DFT results

NH3* → NH2* + H* on Cp-precovered Ir(111) (1.9 Cp/nm²), surface cell area 1.61 nm² by harmonic transition-state theory on RPBE//rev-vdW-DF2 (remark: the layer has a lower arrangement that the search missed) -> log10 k_fwd (s⁻¹) at 200 °C 1.9, log10 k_fwd (s⁻¹) at 300 °C 3.7, log10 k_fwd (s⁻¹) at 400 °C 5.1
reaction Ru(EtCp)(dmpd)* → Ru(cyclo[C(CH2CH3)CCHCHCH])(dmpd)* + H* on Ru(10-15) precovered with 1.2 (EtCp) per nm², 1.69 nm² cell, dmpd: 2,4-dimethylpentadienyl by harmonic transition-state theory on RPBE//rev-vdW-DF2 (remark: may be too fast, as any rise to the separated fragments isn't counted) -> log10 k_fwd (s⁻¹) at 200 °C -5.0, log10 k_fwd (s⁻¹) at 300 °C -2.0, log10 k_fwd (s⁻¹) at 400 °C 0.2, log10 of the probability of reaction per impinging gas molecule at 300 °C, provided the layer does not block it -13.5
cyclo[CCH2CH2CHCHCH2CHCH](ads) + O(ads) → cyclo[CCH2CH2CHCCH2CHCH](ads) + OH(ads) on Rh(100) by harmonic transition-state theory on optB88-vdW//rev-vdW-DF2 (remark: the same calculation in rev-vdW-DF2 missed its lab check on barriers) -> log₁₀(k1/s⁻¹), forward step, per site with θ = 1 for each adsorbed reactant, T = 200 °C 0.9, log₁₀(k1/s⁻¹), forward step, per site with θ = 1 for each adsorbed reactant, T = 300 °C 3.0, log₁₀(k1/s⁻¹), forward step, per site with θ = 1 for each adsorbed reactant, T = 400 °C 4.5, log10 kb (s⁻¹ per site, unit coverages) at 300 °C 1.0
reaction MoCp(CO)2(NO)* → Mo(cyclo[CCHCHCHCH])(CO)2(NO)* + H* on Mo(110) precovered with 11.4 O per nm², surface cell area 1.75 nm² by harmonic transition-state theory on optB88-vdW//rev-vdW-DF2 (remark: the same calculation in rev-vdW-DF2 missed its lab check on clean surfaces' barriers; the layer rearranges into a higher form than its reference, and a lower one may exist; the layer has a lower arrangement that the search missed; may be too fast, as any rise to the separated fragments isn't counted) -> log10 k_fwd (s⁻¹) at 200 °C -0.4, log10 k_fwd (s⁻¹) at 300 °C 2.0, log10 k_fwd (s⁻¹) at 400 °C 3.7